Calculated properties

compound	space group	case	method	remark	result
fluorite-type CoSi2	Fm-3m	+1% biaxial strain in the (001) plane	GFN1-xTB (tight binding)	-	energy relative to the unstrained cell 1.424 meV/atom; mean in-plane stress, positive in tension 1.615 GPa
In2GaAl2P5	I-4m2	+0.75% shear strain between [110] and [001]	DFT (PBEsol)	-	energy relative to the unstrained cell 0.204 meV/atom; shear stress 0.392 GPa
Al<sub>3</sub>As<sub>2</sub>InP<sub>2</sub>	R3m	(0001) biaxial strain, ε = +2%	SevenNet-0 (machine-learned potential)	-	energy relative to the unstrained cell 7.697 meV/atom; mean in-plane stress, positive in tension 2.561 GPa
CsCl-type cobalt aluminide	-	(111) biaxial strain, ε = +2%	EAM (force field)	-	energy relative to the unstrained cell 7.358 meV/atom; mean in-plane stress, positive in tension 4.240 GPa
wurtzite gallium phosphide	P6<sub>3</sub>mc	(10-10) biaxial strain, ε = +2.4%	DFT-LDA	-	energy relative to the unstrained cell 13.38 meV/atom; mean in-plane stress, positive in tension 4.318 GPa
r-boron nitride	-	(0001) in-plane biaxial strain of +2%, no out-of-plane cell relaxation	DFT-LDA	-	energy relative to the unstrained cell 22.29 meV/atom; mean in-plane stress, positive in tension 21.30 GPa
CuGdO<sub>2</sub>	P6<sub>3</sub>/mmc	(0001) biaxial strain, ε = -1%	rigid-ion Morse (force field)	doubtful: it relaxed to a cell whose proportions differ from the given one's by over 8%	energy relative to the unstrained cell 1.520 meV/atom; mean in-plane stress, positive in tension -1.562 GPa
AlAs<sub>3</sub>GaIn	P3m1	ε = +3% along [0001], all other strain components zero	DFT (PBEsol)	-	energy relative to the unstrained cell 8.398 meV/atom; uniaxial stress, positive in tension 3.554 GPa